First-principles data

compound, symmetry, system, measured, theory, bulk elastic modulus [GPa]
rock-salt InN, No. 225, in the unit cell of ScN, "unstrained InN (rocksalt, Fm-3m): bulk modulus = 170 GPa", LDA, 340
ScInGa2O6, R3, -, -, PBE, 177
Ge1 Si1, No. 119, -, -, Tersoff (force field), 86
Ge1 O3 Sn1, No. 221, -, -, PBE, 152